We ran HSE06 ΔSCF on r2SCAN geometries on a W-on-In substitution adjacent to an O self-interstitial in bixbyite In2O3 (charge +3, on the In site with 6 O at 2.13 to 2.23 Å, atom: W with 7 O at 1.87 to 2.06 Å, part of the defect) (remark: such values missed their lab check, which had only other elements) and found that its W 4f BE shift referenced to the tungsten-on-indium defect with charge +3 is 0.06 eV.
When Cr migration by the vacancy mechanism in MnP-type NiSi in Pnma (path: the lowest for long-range travel along one line, on Ni's site, paired with a vacancy of Ni) is calculated with r2SCAN meta-GGA (remark: a rival form or path lies close; not checked against measurements), the minimum eigenvalue of ΔPij = Pij(saddle) − ⟨Pij(ground state)⟩, averaged over orientations, P being the elastic dipole tensor (positive for expansion) is -5.2 eV, the intermediate principal component of the activation elastic dipole, saddle point minus orientation-averaged ground state (positive if it expands the crystal) is 0.5 eV and the maximum eigenvalue of the elastic dipole difference P_saddle − ⟨Pgs⟩, with ⟨ ⟩ the average over orientations (positive = expansive) is 17.2 eV.